Q: What does DFT (PBE) give for tetragonal ordered Zn0.5Cd0.5Te (P4/mmm, No. 123) (remark: doubtful: it includes the strain energy of another functional's geometry)?
A: The mixing enthalpy with respect to Fm-3m CdTe and Fm-3m ZnTe is 30.22 meV per atom.